Calculated properties

According to r²SCAN, Re2C [P63/mmc] has a vF of 8.62 10⁵ m/s. According to r²SCAN, Bi2 Hf6 Os1 [P-62m, No. 189] has a vF of 4.03 10⁵ m/s. According to r²SCAN, C3 Re2 Y2 [C2/m, No. 12] has a vF of 4.22 10⁵ m/s. At the r²SCAN level, ThPtCd [Pnma] shows a vF of 4.39 10⁵ m/s. According to r²SCAN, BaCu3TeS2 [Ama2] has a vF of 3.01 10⁵ m/s. At the r²SCAN level, Ir2 Y5 [C2/c, No. 15] shows a vF of 1.88 10⁵ m/s. At the r²SCAN level, Co1 Sn1 Y1 [Pnma, No. 62] shows a vF of 1.92 10⁵ m/s. At the r²SCAN level, Sc3Hf3OsSb2 [P-62m] shows a vF of 2.17 10⁵ m/s.